Simulation summary

r2SCANh run on nickel oxyhydroxide (NiO(OH)) (space group #8) finished: magnetization M = 0.25 μB per atom
DFT-r2SCAN run on ScRuAl (space group #187) finished: incompressibility = 126 GPa
DFT-r2SCAN run on (010)-oriented Hg₃TeS₂ surface (space group #9) (remark: on (010), next to Hg and S) finished: r2SCAN activation energy for H₂ dissociation from the gas phase = 1.027 eV, EFS(H₂ dissociation, adjacent fragments, r²SCAN) = 0.47 eV, transition-state (TS) energy for H₂ splitting at the r2SCAN level = 1.03 eV
r2SCAN with spin-orbit coupling run on pyrochlore bismuth stannate finished: valence-band-edge spin splitting calculated with r²SCAN = 0.000 meV, linear spin-splitting coefficient at the valence band maximum (r2SCAN) = 0.00 eV Å, Rashba contribution to the spin texture at the valence band edge (r2SCAN) = 0.00 %, spin splitting at the bottom of the conduction band with the r2SCAN meta-GGA = 0.000 meV, r²SCAN linear spin-splitting constant α_CBM = 0.00 eV Å